DFT results

| Crystal | Space group | System | Functional | Remark | Si-29 contact hyperfine constant [MHz] | ²⁹Si anisotropic hyperfine parameter b (with A∥ = a + 2b) [MHz] |
|---|---|---|---|---|---|---|
| 4H-silicon carbide | - | germanium–vacancy complex (Ge_Si–Va_C), 4H polytype, charge +1, spin 1/2, on the hexagonal site of Si and the quasi-cubic site of C, about Cs symmetry, nucleus: Si with 4 C at 1.87 to 1.88 Å, 3.07 Å from the atom with the most spin | r²SCAN on HSE06 geometries | the isotropic part lacks core polarization | -15.3 | -1.37 |
| silicon | - | tellurium–vacancy pair (Te_Si–Va_Si), charge +1, spin 1/2, about Cs symmetry, nucleus: Si with 4 Si at 2.35 to 2.36 Å, 5.9 Å from the atom with the most spin | PBEsol on HSE06 geometries | the isotropic part lacks core polarization | -11.8 | -1.69 |
| ordered Hf₀.₅Zr₀.₅O₂ | Pc, No. 7 | silicon dopant on a hafnium site, polar orthorhombic phase, Hf and Zr in alternate (001) planes, charge +1, spin 1/2, about C1 symmetry, nucleus: Si with 4 O at 1.62 to 1.70 Å and 1 Zr at 2.94 Å, part of the defect, 3.3 Å from the atom with the most spin | HSE06 | the isotropic part lacks core polarization | 0.56 | -0.35 |
| α-quartz silica | - | boron–carbon complex (B_Si–C_O), charge -1, spin 1, about C1 symmetry, nucleus: Si with 3 O at 1.63 to 1.64 Å and 1 C at 1.78 Å, 1.78 Å from the atom with the most spin | HSE06 | the isotropic part lacks core polarization | 28.1 | 2.75 |
| zinc-blende Si₀.₅Ge₀.₅ | - | carbon at an interstitial site, an ordered alloy, charge +1, spin 1/2, about C2v symmetry, nucleus: Si with 4 Ge at 2.39 to 2.40 Å, 9.17 Å from the atom with the most spin, mean of 4 alike | PBEsol on HSE06 geometries | sensitive to the k-mesh; the isotropic part lacks core polarization | -2.75 | -0.45 |
| beta-silicon nitride | - | aluminum dopant on a silicon site, charge 0, spin 1/2, about Cs symmetry, nucleus: Si with 4 N at 1.73 to 1.74 Å, 4.25 Å from the atom with the most spin, mean of 2 alike | r²SCAN on HSE06 geometries | the isotropic part lacks core polarization | 1.77 | -0.13 |